Relaxed structures from a DFT study of an α-In2Se3-type monolayer of In2Se3; at -4% biaxial strain

They can include metastable forms, forms that only their symmetry keeps from distorting, and reference structures, such as a clean host or a free molecule. Many lattices were held, and may come from another functional.

A free-standing sheet (2 In and 3 Se atoms), relaxed in r2SCAN+rVV10:
5
Lattice="3.3514 -1.9349 0 3.3514 1.9349 0 0 0 21" pbc="T T F"
Se 5.415 -0.055 7.21
In 0.941 -0.083 8.582
Se 2.857 0.156 10.5
In 5.458 0 12.418
Se 0.968 -0.018 13.79

A free-standing sheet (2 In and 3 Se atoms), relaxed in r2SCAN:
5
Lattice="3.3696 -1.9454 0 3.3696 1.9454 0 0 0 21" pbc="T T F"
Se 5.452 -0.057 7.208
In 0.952 -0.09 8.571
Se 2.846 0.173 10.5
In 5.496 -0.002 12.429
Se 0.979 -0.024 13.792

A free-standing sheet (2 In and 3 Se atoms), relaxed in r2SCAN while held at one point of the path of reversal:
5
Lattice="3.3696 -1.9454 0 3.3696 1.9454 0 0 0 21" pbc="T T F"
Se 5.451 -0.061 7.212
In 0.952 -0.095 8.576
Se 2.847 0.179 10.504
In 5.496 0 12.434
Se 0.979 -0.023 13.797

A free-standing sheet (2 In and 3 Se atoms), relaxed in PBEsol:
5
Lattice="3.3452 -1.9314 0 3.3452 1.9314 0 0 0 21" pbc="T T F"
Se 5.404 -0.053 7.22
In 0.937 -0.078 8.599
Se 2.864 0.149 10.5
In 5.443 0.001 12.401
Se 0.964 -0.018 13.78

A free-standing sheet (2 In and 3 Se atoms), relaxed in PBEsol while held at one point of the path of reversal:
5
Lattice="3.3452 -1.9314 0 3.3452 1.9314 0 0 0 21" pbc="T T F"
Se 5.398 -0.067 7.225
In 0.943 -0.094 8.605
Se 2.928 0.217 10.505
In 5.402 -0.018 12.405
Se 0.94 -0.037 13.782

A free-standing sheet (2 In and 3 Se atoms), relaxed in LDA:
5
Lattice="3.3125 -1.9125 0 3.3125 1.9125 0 0 0 21" pbc="T T F"
Se 5.348 -0.048 7.243
In 0.925 -0.07 8.618
Se 2.854 0.137 10.5
In 5.382 -0.001 12.382
Se 0.949 -0.018 13.757

A free-standing sheet (2 In and 3 Se atoms), relaxed in LDA while held at one point of the path of reversal:
5
Lattice="3.3125 -1.9125 0 3.3125 1.9125 0 0 0 21" pbc="T T F"
Se 5.341 -0.063 7.248
In 0.931 -0.086 8.625
Se 2.921 0.205 10.506
In 5.341 -0.02 12.385
Se 0.925 -0.036 13.759
